First-principles data

* V_O near the SiO$_2$/Si(110) interface, a-SiO$_2$ side, 2.4 Å from interface 1, site with 2 Si nearest neighbors: r2SCAN (remark: one site in one model; one charge is only metastable; not converged with the cell's size; the same calculation in HSE06 missed its lab check) +2/0 trap level above the silicon valence band edge -1.22 eV